interface of β-AlIn0.25Ga0.75O3 with β-AlGaO3, strained to β-AlIn0.25Ga0.75O3 (010)
functional: a dielectric-dependent hybrid + SOC
conduction band offset E_c(β-AlGaO3) − E_c(β-AlIn0.25Ga0.75O3): 0.480 eV
computed E_g(β-AlIn0.25Ga0.75O3): 5.796 eV
computed E_g(β-AlGaO3): 6.210 eV

interface of MgTe with CdSeTe (Te fraction 0.6875), strained to MgSe0.125Te0.875 (001)
functional: HSE06 + SOC
conduction band offset E_c(CdSe0.3125Te0.6875) − E_c(MgTe): -1.383 eV
valence band offset E_v(MgTe) − E_v(CdSe0.3125Te0.6875): -0.506 eV
computed E_g(MgTe): 3.015 eV
computed E_g(CdSe0.3125Te0.6875): 1.126 eV

interface of GaAsSb (Sb fraction 0.0625) with AlPSb (Sb fraction 0.3125), strained to GaAs (001)
functional: HSE06 + SOC
conduction band offset E_c(AlP0.6875Sb0.3125) − E_c(GaAs0.9375Sb0.0625): 0.003 eV
valence band offset E_v(GaAs0.9375Sb0.0625) − E_v(AlP0.6875Sb0.3125): 0.288 eV
computed E_g(GaAs0.9375Sb0.0625): 1.133 eV
computed E_g(AlP0.6875Sb0.3125): 1.424 eV

interface of In0.125Al0.875As0.1875Sb0.8125 with Al0.75Ga0.25As0.0625Sb0.9375, strained to GaSb (001)
functional: HSE06 + SOC
conduction band offset E_c(Al0.75Ga0.25As0.0625Sb0.9375) − E_c(In0.125Al0.875As0.1875Sb0.8125): 0.046 eV
valence band offset E_v(In0.125Al0.875As0.1875Sb0.8125) − E_v(Al0.75Ga0.25As0.0625Sb0.9375): -0.121 eV
computed E_g(In0.125Al0.875As0.1875Sb0.8125): 1.486 eV
computed E_g(Al0.75Ga0.25As0.0625Sb0.9375): 1.411 eV

interface of AlGaP (Al fraction 0.375) with GaP, strained to GaP (001)
functional: HSE06 + SOC
conduction band offset E_c(GaP) − E_c(Al0.375Ga0.625P): 0.220 eV
valence band offset E_v(Al0.375Ga0.625P) − E_v(GaP): -0.217 eV
computed E_g(Al0.375Ga0.625P): 2.215 eV
computed E_g(GaP): 2.218 eV

interface of GaAsSb (Sb fraction 0.5) with AlAsSb (Sb fraction 0.6875), strained to In0.625Ga0.375As (001)
functional: HSE06 + SOC
conduction band offset E_c(AlAs0.3125Sb0.6875) − E_c(GaAs0.5Sb0.5): 0.457 eV
valence band offset E_v(GaAs0.5Sb0.5) − E_v(AlAs0.3125Sb0.6875): 0.264 eV
computed E_g(GaAs0.5Sb0.5): 0.664 eV
computed E_g(AlAs0.3125Sb0.6875): 1.385 eV

interface of SrZr0.25Ti0.75O3 with KTaO3, strained to KTaO3 (001)
functional: a dielectric-dependent hybrid + SOC
remark: this method failed a lab check: barrier for electrons
conduction band offset E_c(KTaO3) − E_c(SrZr0.25Ti0.75O3): -0.013 eV

interface of AlSb with AlGaSb (Al fraction 0.125), strained to InAs (001)
functional: HSE06 + SOC
conduction band offset E_c(Al0.125Ga0.875Sb) − E_c(AlSb): -0.295 eV
valence band offset E_v(AlSb) − E_v(Al0.125Ga0.875Sb): -0.392 eV
computed E_g(AlSb): 1.419 eV
computed E_g(Al0.125Ga0.875Sb): 0.733 eV

interface of In0.0625Al0.9375As0.625P0.375 with AlGaAs (Al fraction 0.9375), strained to Al0.9375Ga0.0625As (001)
functional: HSE06 + SOC
conduction band offset E_c(Al0.9375Ga0.0625As) − E_c(In0.0625Al0.9375As0.625P0.375): 0.158 eV
valence band offset E_v(In0.0625Al0.9375As0.625P0.375) − E_v(Al0.9375Ga0.0625As): -0.126 eV
computed E_g(In0.0625Al0.9375As0.625P0.375): 1.958 eV
computed E_g(Al0.9375Ga0.0625As): 1.990 eV

interface of SiGe (Ge fraction 0.40625) with Si, strained to Ge (001)
functional: HSE06 + SOC
conduction band offset E_c(Si) − E_c(Si0.59375Ge0.40625): -0.341 eV
valence band offset E_v(Si0.59375Ge0.40625) − E_v(Si): 0.195 eV
computed E_g(Si0.59375Ge0.40625): 0.614 eV
computed E_g(Si): 0.469 eV

interface of InGaAs (In fraction 0.6875) with InGaP (In fraction 0.8125), strained to InP (110)
functional: HSE06 + SOC
conduction band offset E_c(In0.8125Ga0.1875P) − E_c(In0.6875Ga0.3125As): 0.339 eV
valence band offset E_v(In0.6875Ga0.3125As) − E_v(In0.8125Ga0.1875P): 0.471 eV
computed E_g(In0.6875Ga0.3125As): 0.500 eV
computed E_g(In0.8125Ga0.1875P): 1.310 eV

interface of InP with In0.875Ga0.125As0.5625P0.4375, strained to InP (110)
functional: HSE06 + SOC
conduction band offset E_c(In0.875Ga0.125As0.5625P0.4375) − E_c(InP): -0.223 eV
valence band offset E_v(InP) − E_v(In0.875Ga0.125As0.5625P0.4375): -0.336 eV
computed E_g(InP): 1.384 eV
computed E_g(In0.875Ga0.125As0.5625P0.4375): 0.824 eV

CdTe/Cd0.5Mg0.5Te on CdTe(001)
functional: HSE06 + SOC
conduction band offset E_c(Cd0.5Mg0.5Te) − E_c(CdTe): 0.468 eV
valence band offset E_v(CdTe) − E_v(Cd0.5Mg0.5Te): 0.315 eV
computed E_g(CdTe): 1.266 eV
computed E_g(Cd0.5Mg0.5Te): 2.049 eV

GaAs0.75Sb0.25/In0.8125Ga0.1875As on InP(001)
functional: HSE06 + SOC
conduction band offset E_c(In0.8125Ga0.1875As) − E_c(GaAs0.75Sb0.25): -0.385 eV
valence band offset E_v(GaAs0.75Sb0.25) − E_v(In0.8125Ga0.1875As): 0.206 eV
computed E_g(GaAs0.75Sb0.25): 0.600 eV
computed E_g(In0.8125Ga0.1875As): 0.421 eV

interface of SiGe (Ge fraction 0.21875) with Si, strained to Si0.65625Ge0.34375 (001)
functional: HSE06 + SOC
conduction band offset E_c(Si) − E_c(Si0.78125Ge0.21875): -0.181 eV
valence band offset E_v(Si0.78125Ge0.21875) − E_v(Si): 0.109 eV
computed E_g(Si0.78125Ge0.21875): 0.968 eV
computed E_g(Si): 0.896 eV

β-Al0.5Ga1.5O3/β-Al1.25In0.25Ga0.5O3 on β-Al0.5Ga1.5O3(−201)
functional: a dielectric-dependent hybrid + SOC
conduction band offset E_c(β-Al1.25In0.25Ga0.5O3) − E_c(β-Al0.5Ga1.5O3): 0.416 eV
computed E_g(β-Al0.5Ga1.5O3): 5.554 eV
computed E_g(β-Al1.25In0.25Ga0.5O3): 6.019 eV

interface of β-(Al0.375Ga0.625)2O3 with β-Al0.5In0.25Ga1.25O3, strained to β-(Al0.375Ga0.625)2O3 (001)
functional: a dielectric-dependent hybrid + SOC
conduction band offset E_c(β-Al0.5In0.25Ga1.25O3) − E_c(β-(Al0.375Ga0.625)2O3): -0.512 eV
computed E_g(β-(Al0.375Ga0.625)2O3): 5.937 eV
computed E_g(β-Al0.5In0.25Ga1.25O3): 5.264 eV

Zn0.8125Mg0.1875Te/ZnTe on ZnTe(110)
functional: HSE06 + SOC
conduction band offset E_c(ZnTe) − E_c(Zn0.8125Mg0.1875Te): -0.008 eV
valence band offset E_v(Zn0.8125Mg0.1875Te) − E_v(ZnTe): -0.090 eV
computed E_g(Zn0.8125Mg0.1875Te): 2.087 eV
computed E_g(ZnTe): 1.989 eV

interface of CdSeTe (Te fraction 0.6875) with MgSeTe (Te fraction 0.75), strained to MgSe0.25Te0.75 (110)
functional: HSE06 + SOC
conduction band offset E_c(MgSe0.25Te0.75) − E_c(CdSe0.3125Te0.6875): 1.039 eV
valence band offset E_v(CdSe0.3125Te0.6875) − E_v(MgSe0.25Te0.75): 0.681 eV
computed E_g(CdSe0.3125Te0.6875): 1.124 eV
computed E_g(MgSe0.25Te0.75): 2.844 eV

SrZr0.75Hf0.25O3/BaZrO3 on SrZr0.75Hf0.25O3(001)
functional: a dielectric-dependent hybrid + SOC
remark: this method failed a lab check: barrier for electrons
conduction band offset E_c(BaZrO3) − E_c(SrZr0.75Hf0.25O3): -0.618 eV

In0.1875Al0.8125Sb/AlSb on GaSb(001)
functional: HSE06 + SOC
conduction band offset E_c(AlSb) − E_c(In0.1875Al0.8125Sb): 0.007 eV
valence band offset E_v(In0.1875Al0.8125Sb) − E_v(AlSb): 0.141 eV
computed E_g(In0.1875Al0.8125Sb): 1.307 eV
computed E_g(AlSb): 1.456 eV

interface of AlAs with AlGaAs (Al fraction 0.75), strained to Al0.25Ga0.75As (001)
functional: HSE06 + SOC
conduction band offset E_c(Al0.75Ga0.25As) − E_c(AlAs): 0.142 eV
valence band offset E_v(AlAs) − E_v(Al0.75Ga0.25As): -0.152 eV
computed E_g(AlAs): 1.977 eV
computed E_g(Al0.75Ga0.25As): 1.967 eV

interface of AlGaN (Al fraction 0.75) with GaN, strained to GaN (0001)
functional: HSE06 + SOC
conduction band offset E_c(GaN) − E_c(Al0.75Ga0.25N): -0.906 eV
computed E_g(Al0.75Ga0.25N): 4.544 eV
computed E_g(GaN): 3.223 eV

interface of Hg0.1875Cd0.6875Mg0.125Se with In0.125Al0.125Ga0.75Sb, strained to GaSb (110)
functional: HSE06 + SOC
remark: this method failed a lab check: barrier for electrons
conduction band offset E_c(In0.125Al0.125Ga0.75Sb) − E_c(Hg0.1875Cd0.6875Mg0.125Se): 0.865 eV